{"compound": "otherwise bare RuAl(110) slab with adsorbed ClSiMe3", "system": "not dissociated, surface concentration 1.00E14 cm-2", "method": "r²SCAN+rVV10", "remark": "at best metastable, as a reacted form is lower in r2SCAN+rVV10", "net Bader charge on the adsorbate [e]": -0.01, "work function change on adsorption [eV]": -1.15}
{"compound": "surface reaction RuCl2(CO)3(ads) + Zn(C2H5)(ads) → Zn(C2H5)Cl(ads) + RuCl(CO)3(ads) on Ru(0001)", "method": "rev-vdW-DF2", "remark": "this method missed its lab check; only an estimate, as no saddle converged; a reactant or product has no intact minimum", "activation barrier from the separately adsorbed reactants [eV]": 0.97}
{"compound": "Os", "space_group": "#194", "system": "freestanding 1.51 nm thick membrane with (0001) surface orientation, made, 7-layer slab", "method": "PBEsol on rescaled r²SCAN geometries", "density of states at the Fermi level [states/(eV atom)]": 0.874}
{"compound": "Al(N(CH3)2)2F/Al3Ta(110) (Al-terminated)", "method": "rev-vdW-DF2", "remark": "this method missed its lab check", "adsorption energy (negative if bound) [eV]": -3.10, "formation energy (against Al(s), CH4(g), NH3(g), HF(g) and H2(g)) [eV]": -1.13}